{"compound": "Nb2VAu", "space_group": "#40", "system": "at the lattice parameters of Nb2VRh", "method": "r2SCAN", "mean nearest-neighbor separation [angstrom]": 2.570, "average Au-site bond length (12 nearest neighbors) [angstrom]": 2.811}